pristine Cu(111), surface Cu atom (bonded to 9 Cu, and to N of the adsorbate; 0.2 Å above the adsorbate-free surface's top heavy atom) beside intact adsorbed MeNH2, at a coverage of 1.14/nm² / r²SCAN+rVV10 / shortest Cu–Cu bond 2.55 Å / longest Cu–Cu bond length 2.60 Å / r(Cu_surf–N_ads) 2.08 Å